Within PBE, CoNiPt2Si4 (Pm, No. 6) is found to have a ρ_calc of 9.388 g/cm3, an average nearest-neighbour interatomic distance of 2.353 Å, a cell parameter a of 5.356 Å, a lattice constant b of 3.479 Å, a c of 5.886 Å and a β (conventional cell) of 90.14 degrees.